Calculations on Cu substituting for Pt (next to 8 Co, 2 Nb and 2 Ti) in Ti2NbCo6Pt3 in Pm (1 in 6) with HSE12s yield a near-Fermi-level density of states (DOS, window half-width ≈ 0.4 eV) of 0.446 states/eV per atom, a spin polarization ratio near the Fermi energy of 12.39 %, a total magnetic moment per cell of 16.67 μB and a maximum local spin moment of 2.343 μB.